DFT results

crystal & space group & case & method & result \\
\hline
NaBiTi2O6 & P4mm & +1.5% biaxial strain in the (001) plane, other dimensions held & DFT-LDA & ⟨dNN⟩ 1.963 angstrom; minimum first-shell distance around Na 2.454 angstrom; largest Na–ligand distance in the first coordination shell 2.781 angstrom \\
BiIn3O6 & R3 & +3% uniaxial strain along [11-20], other dimensions held & DFT (PBE) & ⟨dNN⟩ 2.208 angstrom; minimum first-shell distance around In 2.163 angstrom; largest In–ligand distance in the first coordination shell 2.360 angstrom \\
hcp Co & P63/mmc & +2% biaxial strain in the (0001) plane, other dimensions held & DFT (PBEsol) & ⟨dNN⟩ 2.452 angstrom; minimum first-shell distance around Co 2.452 angstrom; largest Co–ligand distance in the first coordination shell 2.504 angstrom \\
TaZrN & P4/nmm & on the lattice of TaMoN & DFT (PBEsol) & ⟨dNN⟩ 2.101 angstrom; average distance from the Zr site to its first coordination shell 2.151 angstrom \\
InS & - & isolated sheet, +1.5% uniaxial strain in its plane, at right angles to a shortest lattice vector, other dimensions held & DFT (PBE) & ⟨dNN⟩ 2.556 angstrom; thickness d from the bottommost to the topmost atom 5.152 angstrom; minimum first-shell distance around S 2.556 angstrom; largest S–ligand distance in the first coordination shell 2.563 angstrom \\
ordered CuIn0.5Al0.5Se2 & I-4 & +3% uniaxial strain along [100], other dimensions held & DFT (PBEsol) & ⟨dNN⟩ 2.448 angstrom; minimum first-shell distance around Se 2.416 angstrom; largest Se–ligand distance in the first coordination shell 2.628 angstrom \\
Nb5S8 & - & sheet, +0.8% biaxial strain in its plane & DFT (PBE) & ⟨dNN⟩ 2.480 angstrom; thickness d from the bottommost to the topmost atom 9.556 angstrom; minimum first-shell distance around Nb 2.460 angstrom; largest Nb–ligand distance in the first coordination shell 2.538 angstrom \\
WZrS4 & - & isolated sheet & DFT (PBE) & ⟨dNN⟩ 2.460 angstrom; thickness d from the bottommost to the topmost atom 3.208 angstrom; length of lattice vector a 3.340 angstrom; b-axis length 5.931 angstrom; average distance from the Zr site to its 6 nearest neighbors 2.565 angstrom \\
cubic spinel CdIn2O4 & - & -3% biaxial strain in the (110) plane, other dimensions held & DFT (PBE) & ⟨dNN⟩ 2.170 angstrom; minimum first-shell distance around In 2.171 angstrom; largest In–ligand distance in the first coordination shell 2.185 angstrom \\
TiReSe4 & P-6m2 & on the lattice of WReSe4 & PBE+D3(BJ) & ⟨dNN⟩ 2.522 angstrom; average distance from the Ti site to its 6 nearest neighbors 2.521 angstrom \\
Ga3PAs2 & P3m1 & on the lattice of In3PAs2 & DFT (PBE) & ⟨dNN⟩ 2.618 angstrom; average distance from the Ga site to its 4 nearest neighbors 2.648 angstrom \\
ZrS & P4/nmm & +2% biaxial strain in the (100) plane, other dimensions held & r2SCAN meta-GGA & ⟨dNN⟩ 2.644 angstrom; minimum first-shell distance around Zr 2.644 angstrom; largest Zr–ligand distance in the first coordination shell 2.980 angstrom \\